DFT results

When the (011) facet of Ba2CdAs2 (Cmc2_1) is calculated with r²SCAN, the surface energy γ is 0.59 J/m^2. We ran r²SCAN+rVV10 on the (0001) facet of CuGePS (R3m) and found that its surface energy γ is 0.70 J/m^2. We ran r²SCAN on the (110) facet of Fe5Co (P4/mmm) and found that its surface energy γ is 2.62 J/m^2. When the (33-1) facet of Zn3Te2Se (Cc) is calculated with r²SCAN+rVV10, the surface energy γ is 0.47 J/m^2. When the (211) facet of EuY2O4 (Fd-3m) is calculated with r²SCAN (remark: may be polar), the surface energy γ is 1.24 J/m^2. When the (010) surface of BaCu2SiS4 (I222) is calculated with r²SCAN, the surface energy γ is 0.29 J/m^2. When the (110) facet of Li2SnSe3 (Cc) is calculated with r²SCAN, the surface energy γ is 0.34 J/m^2. When the (170) surface of ScNiGa2 (Cmcm) (no spin) is calculated with r²SCAN, the surface energy γ is 1.59 J/m^2. We ran r²SCAN on the (010) facet of Sr7Pb3N2 (Pmna) and found that its surface energy γ is 0.66 J/m^2. When the (114) facet of BeZnSn2As4 (I-42m) is calculated with r²SCAN+rVV10 (remark: may be polar), the surface energy γ is 0.94 J/m^2. When the (010) surface of Ba4P2O (Cmce) is calculated with r²SCAN, the surface energy γ is 0.46 J/m^2. When the (30-2) surface of Mg2Zn3Se5 (C2) is calculated with r²SCAN, the surface energy γ is 0.47 J/m^2. We ran r²SCAN on the (001) facet of Ba4Ta25O40 (P2/m) and found that its surface energy γ is 0.81 J/m^2. We ran r²SCAN on the (021) facet of lutetium disilicide (Cmcm) and found that its surface energy γ is 1.07 J/m^2. We ran r²SCAN on the (151) facet of Sr7In3N2 (Cmmm) and found that its surface energy γ is 0.68 J/m^2. When the (11-21) facet of ScCuGe (P-62m) is calculated with r²SCAN, the surface energy γ is 1.48 J/m^2. We ran r²SCAN on the (10-14) facet of Hf2Nb2C3 (R-3m) and found that its surface energy γ is 2.55 J/m^2. When the (001) facet of Tl2In (Cmmm) is calculated with r²SCAN, the surface energy γ is 0.34 J/m^2. We ran r²SCAN on the (111) facet of Cu2CdGeTeS3 (Cm) and found that its surface energy γ is 0.43 J/m^2. We ran r²SCAN on the (101) facet of aragonite-type praseodymium borate and found that its surface energy γ is 0.91 J/m^2. We ran r²SCAN on the (110) surface of Cs2GeTe4 (Pnma) and found that its surface energy γ is 0.23 J/m^2. We ran r²SCAN on the (311) surface of Ru2TcGa (Fm-3m) and found that its surface energy γ is 2.64 J/m^2. We ran r²SCAN on the (011) facet of Ca2TiO4 (Pbam) and found that its surface energy γ is 1.07 J/m^2. We ran r²SCAN+rVV10 on the (010) facet of Pb(BF4)Cl (Pmn2_1) and found that its surface energy γ is 0.37 J/m^2. We ran r²SCAN on the (011) facet of SrCa2AlN3 (P2_1/c) and found that its surface energy γ is 1.17 J/m^2. When the (010) facet of InAlTe3 (Cc) is calculated with r²SCAN, the surface energy γ is 0.33 J/m^2. We ran PBEsol on the (112) facet of alpha-tungsten monoboride (I4_1/amd) and found that its surface energy γ is 2.71 J/m^2. When the (110) facet of K2TiTeS2 (Cmcm) is calculated with r²SCAN+rVV10, the surface energy γ is 0.35 J/m^2. When the (20-23) facet of WCo3 (P-6m2) is calculated with r²SCAN, the surface energy γ is 2.20 J/m^2. We ran r²SCAN on the (100) facet of eta-Ti4Cu2O and found that its surface energy γ is 2.20 J/m^2. We ran r²SCAN on the (111) facet of Y4MgCu (F-43m) and found that its surface energy γ is 1.01 J/m^2. When the (010) facet of ThAl4Si2 (Cmmm) is calculated with r²SCAN, the surface energy γ is 1.01 J/m^2.